Computed values

## MgGeP<sub>2</sub>O<sub>8</sub> (C2/m)
r2SCAN meta-GGA results
remark: doubtful
hole mass (harmonic mean over directions): 1.859 m_e

## TaPt<sub>8</sub> (I4/mmm), -0.8% uniaxial deformation along [100]
vdW-DF2 results
density of states within about 0.2 eV of the Fermi level: 1.020 states/eV per atom
energy relative to the unstrained cell: 0.555 meV/atom
uniaxial stress, positive in tension: -1.196 GPa